DFT results

Within r2SCAN, EuBeH4 in Pnma is found to have an effective density of states for holes at T = 300 K of 1.7e+21 per cm³ and a VB1–VB2 splitting in the spin channel of the VBM of 0.00 eV.

BiFe2InO6 in R3 was studied in r²SCAN+U, where its effective density of states for holes at T = 300 K equals 7.5e+19 per cm³, its VB1–VB2 splitting in the spin channel of the VBM equals 0.58 eV and its magnitude of the VBM offset between spin channels equals 0.06 eV.

Within r²SCAN+rVV10, K2LiEuCl6 in Fm-3m is found to have an effective density of states for holes at T = 300 K of 2.6e+20 per cm³, a VB1–VB2 splitting in the spin channel of the VBM of 0.00 eV and a magnitude of the VBM offset between spin channels of 0.17 eV.

Mn3O2F4 in No. 31 was studied in r²SCAN+U, where its effective density of states for holes at T = 300 K equals 4.4e+20 per cm³, its VB1–VB2 splitting in the spin channel of the VBM equals 0.00 eV and its magnitude of the VBM offset between spin channels equals 1.71 eV.